First-principles data

DD-PBE0 on HSE06 geometries gives the F–vacancy complex (F_{O}–V_{O}) in HfO₂ (space group Pca2₁, no. 29) (charge 0, spin 1/2, on the O site with 3 Hf at a mean 2.10 Å and the O site with 4 Hf at a mean 2.18 Å, about C1 symmetry, nucleus: Hf with 7 O at 2.03 to 2.26 Å, 5.9 Å from the atom with the most spin) (remark: hardly checked against measurements for such a metal; the electron may be partly the host's own; the orbital term is left out, and may be large; the isotropic part lacks core polarization) an isotropic ¹⁷⁷Hf hyperfine coupling a of 9.33 MHz and an axial ¹⁷⁷Hf hyperfine coupling b (A∥ = a + 2b) of 0.43 MHz.